Computed values

m-hafnium oxide, F_O–H_i pair, lowest-energy configuration for each charge state / DD-r2SCAN (remark: the pair may not be bound; not checked against measurements) / algebraically smallest eigenvalue of Pij, the elastic dipole tensor, in the +2 charge state with EF at the valence-band edge (positive if the crystal expands) -5.5 eV / middle of the three eigenvalues of the elastic dipole P, charge state q = +2, Fermi level pinned at the VBM, P > 0 for expansion 1.4 eV / largest elastic dipole eigenvalue at charge +2, Fermi energy at the valence-band maximum (positive if the lattice expands) 9.1 eV
zinc blende indium phosphide, Si_In–V_In pair, at the lowest point of the migration energy curve / r²SCAN (remark: this method missed its lab check) / algebraically smallest eigenvalue of Pij, the elastic dipole tensor, in the -2 charge state with EF at the valence-band edge (positive if the crystal expands) -17.3 eV / middle of the three eigenvalues of the elastic dipole P, charge state q = -2, Fermi level pinned at the VBM, P > 0 for expansion -16.6 eV / largest elastic dipole eigenvalue at charge -2, Fermi energy at the valence-band maximum (positive if the lattice expands) -14.0 eV
β-silicon nitride [P6_3/m], P_i defect, at the lowest point of the migration energy curve / GGA-PBEsol (remark: not checked against measurements) / algebraically smallest eigenvalue of Pij, the elastic dipole tensor, in the -1 charge state with EF at the valence-band edge (positive if the crystal expands) 3.4 eV / middle of the three eigenvalues of the elastic dipole P, charge state q = -1, Fermi level pinned at the VBM, P > 0 for expansion 6.8 eV / largest elastic dipole eigenvalue at charge -1, Fermi energy at the valence-band maximum (positive if the lattice expands) 8.5 eV
4H-silicon carbide, Pd_i defect, at the lowest point of the migration energy curve / GGA-PBEsol (remark: a rival form or path lies close; not checked against measurements) / lowest principal value of the force dipole tensor at defect charge q = 0 (positive when it dilates the crystal) 17.9 eV / intermediate principal elastic dipole component, charge 0 (sign convention: positive = expansive) 26.5 eV / elastic dipole tensor, max. principal value (q = 0, > 0 for expansion) 36.8 eV